DFT results

HfTa2Pt2S10 in C2/m, -0.75% biaxial strain in the (100) plane by r2SCAN+D3(BJ) => longest distance from Pt to its first shell of neighbours 2.413 Å, strain normal to the (100) plane 0.728 %
WPt2 intermetallic in Immm, under 12 GPa pressure by DFT-r2SCAN => longest distance from Pt to its first shell of neighbours 2.778 Å, change in volume -3.447 %
Rb2PtSe2 (rubidium platinum selenide) in Immm by DFT-r2SCAN => longest distance from Pt to its first shell of neighbours 2.498 Å
RhPt5 in Cmmm, -3% biaxial strain in the (010) plane by DFT-r2SCAN => longest distance from Pt to its first shell of neighbours 2.823 Å, strain normal to the (010) plane 3.966 %
Fe2Pd4CuPt intermetallic in Cmmm, under 4 GPa pressure by DFT-r2SCAN => longest distance from Pt to its first shell of neighbours 2.740 Å, change in volume -1.987 %
CoPtCu10 in C2/m, at 6 GPa by DFT-r2SCAN => longest distance from Pt to its first shell of neighbours 2.566 Å, change in volume -3.194 %
VWRhPt intermetallic in Pmmm by DFT-r2SCAN => longest distance from Pt to its first shell of neighbours 2.746 Å